{"compound": "Be2Te3Zn", "space_group": "Cmc2_1, No. 36", "method": "r2SCAN+rVV10", "cell volume per atom [Å^3/atom]": 24.1}
{"compound": "Mo4O13Tl2", "space_group": "P6_3, No. 173", "method": "r2SCAN+U", "cell volume per atom [Å^3/atom]": 17.5}